DFT results

MACE-MPA-0 (machine-learned potential) gives SrSn2TeS2 [C2, No. 5] (remark: doubtful: the cell and its end members may not have kept one structure) an energy of mixing from SrSn2Te3 and SrSn2S3 in the Immm structure of 21.77 meV/atom.

AM05 gives Sr2Sn4TeS5 [C2, No. 5] (remark: doubtful: the cell and its end members may not have kept one structure) an energy of mixing from SrSn2Te3 and SrSn2S3 in the Immm structure of 22.61 meV/atom.